Simulation summary

| Compound | Case | Functional | Minimum Co–Si bond length [angstrom] | max. Co-Si bond distance [angstrom] | r(Co_surf–Si_ads) [angstrom] |
|---|---|---|---|---|---|
| pristine CoSi2(111) terminated by a complete Si–Co–Si triple layer | surface Co atom (bonded to 7 Si, and to Si of the adsorbate; 0.5 Å below the adsorbate-free surface's top heavy atom) beside intact adsorbed SiH3, 0.91 nm⁻² coverage | r2SCAN+rVV10 | 2.27 | 2.41 | 2.22 |